Within rVV10, C24H12Cl6 (#2) is found to have a softest optical mode frequency at q = 0 (negative if unstable) of 26.86 cm-1.
KB6 (#221) was studied in N12, where its average DOS within approximately ±0.2 eV of the Fermi level equals 0.194 states/eV per atom, its shear modulus (VRH average) equals 106.8 GPa, its Hill-averaged Young's modulus equals 251.0 GPa, its elastic stiffness c11 equals 356.9 GPa, its elastic stiffness c12 equals 14.76 GPa and its elastic stiffness c44 equals 77.13 GPa.
Ba2LaSbO6 (#148) was studied in HSE06@PBE, where its computed minimum direct band gap equals 5.936 eV.
Pb3CdSe2Te2 (#166) (-1.5% biaxial strain in the (11-20) plane) was studied in HSE, where its computed VBM–CBM gap equals 0.96 eV.
PbCdSTe (#119) was studied in HSE, where its volume per atom equals 27.7 Å³ per atom.
Within GGA-PBEsol, BaCaRuAlO6 (F-43m) (remark: not the ground state) is found to have an average DOS within approximately ±0.2 eV of the Fermi level of 0.302 states/eV per atom, a spin polarization around the Fermi energy of 17.08 %, a shear modulus (VRH average) of 101.2 GPa, a Hill-averaged Young's modulus of 254.8 GPa, an elastic stiffness c11 of 292.1 GPa and an elastic stiffness c12 of 117.6 GPa.
PtAg (#166) (at 2.5 GPa) was studied in vdW-DF-cx, where its average DOS within approximately ±0.2 eV of the Fermi level equals 0.706 states/eV per atom and its mean Fermi speed equals 5.148 10⁵ m/s.
Zr4V4SiGe3 (Pm) was studied in HISS, where its average DOS within approximately ±0.4 eV of the Fermi level equals 0.389 states/eV per atom.
Within WC, RhCu3Al6 (#156) is found to have an average DOS within approximately ±0.2 eV of the Fermi level of 0.183 states/eV per atom.
Pb6S2SeTe3 (C2/m) (-0.75% biaxial strain in the (001) plane) was studied in r²SCAN, where its unit-cell parameter a equals 7.648 Å, its length of lattice vector b equals 13.24 Å, its unit cell dimension c equals 7.740 Å, its mass per unit volume equals 7.939 g/cc, its average nearest-neighbour interatomic distance equals 3.073 Å and its min. Pb–1NN distance equals 3.020 Å.
Within HSE06+D3, HfSn3S6Se2 (#156) (-1.5% biaxial strain in the (10-10) plane) is found to have a unit cell dimension c of 24.36 Å, a mass per unit volume of 5.197 g/cc, an average nearest-neighbour interatomic distance of 2.573 Å, a min. Hf–1NN distance of 2.536 Å, a maximum distance from Hf to its first-shell neighbors of 2.552 Å and an out-of-plane strain ε_⊥ for the (10-10) orientation of 0.425 %.
SrTiN2O8 (C2/c) was studied in CAM-B3LYP, where its computed VBM–CBM gap equals 6.98 eV.
Within HSE, Hf2Ti2NbN5 (#166) (+1.2% biaxial strain in the (0001) plane) is found to have a computed VBM–CBM gap of 0.00 eV.
Within LDA, SiC (P3m1) (+0.75% shear strain between [11-20] and [0001]) is found to have a directionally averaged hole effective mass (harmonic mean) of 0.590 m0, a strain energy per atom of 0.296 meV atom⁻¹ and a τ of 1.236 GPa. Measurements on unstrained SiC (α, P63mc) find a hole mass of 1 m_e (weighted average).
CoNi4Al5 (#156) (-2.4% biaxial strain in the (0001) plane) was studied in HSE, where its net magnetization equals 0.25 μB per atom.
CaMnPH (#186) was studied in SevenNet-l3i5 (machine-learned potential) (remark: not the ground state), where its softest optical mode frequency at q = 0 (negative if unstable) equals 85.28 cm-1.